Computed values

- 4H-SiC (P63mc), Mg on Si's site, 4H polytype, charge +1, spin 3/2, on the quasi-cubic site of Si, about C3v symmetry: DD-PBE0 on HSE06 geometries (remark: such values missed their lab check; not corrected for spin contamination; values under 150 MHz may be the supercell's) ZFS parameter D (spin-spin only) 110 MHz, magnitude of the transverse zero-field splitting from dipolar spin-spin coupling alone 0.00 MHz
- C (Fd-3m), O on C's site next to a vacancy of C, charge -1, spin 3/2, about Cs symmetry: DD-PBE0 on HSE06 geometries (remark: such values missed their lab check; the ground state is unsure; not corrected for spin contamination) ZFS parameter D (spin-spin only) -1228 MHz, magnitude of the transverse zero-field splitting from dipolar spin-spin coupling alone 239 MHz
- alpha-quartz SiO2 (P3221), Sn on Si's site next to interstitial O, charge +2, spin 1, about C1 symmetry: PBEsol on HSE06 geometries (remark: such values missed their lab check; not corrected for spin contamination; values under 150 MHz may be the supercell's) ZFS parameter D (spin-spin only) 47553 MHz, magnitude of the transverse zero-field splitting from dipolar spin-spin coupling alone 112 MHz